Within HSE06, MgGeZn<sub>2</sub>O<sub>4</sub> (space group P3m1) is found to have a calculated band-gap energy of 1.96 eV.

Within MS2, ordered Na<sub>0.5</sub>Li<sub>0.5</sub>FeBi (space group P4mm) is found to have a calculated band-gap energy of 0.00 eV.

ordered Sn<sub>0.5</sub>Si<sub>0.5</sub>O<sub>2</sub> (space group Cc) (-1% uniaxial deformation along [100]) was studied in HSE06@PBE, where its calculated band-gap energy equals 4.51 eV.

wurtzite ZnO was studied in HSE06@PBE, where its calculated band-gap energy equals 2.67 eV. Experimentally, it has a band gap of 3.37 eV (wurtzite).

Within MS2, In2GaAlO6 (space group R3) (on the lattice of Sc2GaAlO6) is found to have a calculated band-gap energy of 2.79 eV.

Within GW (G0W0@PBE), PbSiCl<sub>6</sub> (space group P312) (strained +2.25% in shear between [11-20] and [0001]) is found to have a calculated band-gap energy of 5.57 eV.

Within r2SCAN, CdSiN<sub>2</sub> (space group P3m1) (in the unit cell of ZnSiN<sub>2</sub>) is found to have a calculated band-gap energy of 0.53 eV.

rocksalt MgS (space group Fm-3m) was studied in HSE06, where its calculated band-gap energy equals 3.77 eV.

ordered Hf<sub>0.5</sub>Zr<sub>0.5</sub>AsP (space group Pm) (+2.4% uniaxial deformation along [100]) was studied in PBEsol, where its calculated band-gap energy equals 0.00 eV.

Within optB88-vdW, a sheet of gold carbide AuC<sub>12</sub> is found to have a calculated band-gap energy of 0.00 eV.

zinc-blende CdTe (space group F-43m) was studied in GW (G0W0@PBEsol), where its calculated band-gap energy equals 1.29 eV. Measurements on CdTe (F-43m) find a band gap of 1.5 eV (bulk).

CaMg<sub>2</sub>AsBi (space group P3m1) was studied in GW (G0W0@PBE), where its calculated band-gap energy equals 1.13 eV.

Within HSE06@PBE, ordered In<sub>0.5</sub>Ga<sub>0.5</sub>AlO<sub>3</sub> (space group R3) is found to have a calculated band-gap energy of 4.77 eV.

Within r2SCAN, the zinc tin selenide ZnSn<sub>5</sub>Se<sub>6</sub> (space group Cmm2) (remark: doubtful: the gap is so narrow that the bands may be crossed or inverted) is found to have a calculated band-gap energy of 0.14 eV.

FeAsCl (space group Pmn21) (at 5 GPa) was studied in r2SCAN0, where its calculated band-gap energy equals 2.38 eV.

the tin nitride Sn<sub>3</sub>N<sub>4</sub> (space group I-43d) was studied in HSEsol, where its calculated band-gap energy equals 1.27 eV. Experiment gives Sn3N4 (γ, spinel, Fd-3m) a band gap of 1.55 eV.